Calculations on a surface Ta atom (bonded to 10 Ta, and to W and 2 Cl of the adsorbate; level with the adsorbate-free surface's top heavy atom) beside the adsorbed product of the step WCl4* → WCl3* + Cl* (earlier: WCl5 dissociates at its bond to Cl) on bare Ta(110) (coverage 0.81 per nm²) with PBEsol ΔSCF on r2SCAN+rVV10 geometries (remark: its lab check passed, but had no case like this; the product may have lower forms) yield a Ta 4f7/2 core-level binding energy (CLBE, Fermi-level reference, aligned to one measured peak) of 22.08 eV and a Ta 4f7/2 CLS relative to the substrate component of 0.52 eV.